compound, system, method, remark, conversion reaction energy [eV]
clean wurtzite ZnO(10-10) surface, "reaction Zn* + NbCl5(g) → [1 Nb in Zn's place, with 3 Cl adsorbed]* + ZnCl2(g) at a top Zn atom (originally bonded to 3 O), 1.34 nm² cell", rev-vdW-DF2//r2SCAN+rVV10, not checked against measurements, -3.65
bare amorphous HfO2 surface, "reaction Hf* + 2 AlCl3(g) → [2 Al in Hf's place, with 2 Cl adsorbed]* + HfCl4(g) at a top Hf atom (originally bonded to 5 O), 1.19 nm² cell", RPBE//r2SCAN+rVV10, not checked against measurements; one patch of a glass that a learned potential made; the new atom lies far from the old one's site, -2.52
bare rutile SnO2(110), "reaction Sn* + WCl6(g) → [1 W in Sn's place, with 2 Cl adsorbed]* + SnCl4(g) at a top Sn atom (originally bonded to 5 O), 1.29 nm² cell", r2SCAN+rVV10, not checked against measurements; sensitive to the slab's thickness, -3.14
"In2O3 (bixbyite), (111) surface, no adsorbates", "reaction In* + TiCl4(g) → [1 Ti in In's place, with 1 Cl adsorbed]* + InCl3(g) at a top In atom (originally bonded to 5 O), 1.78 nm² cell", ωB97M-V//r2SCAN+rVV10, not checked against measurements, -2.12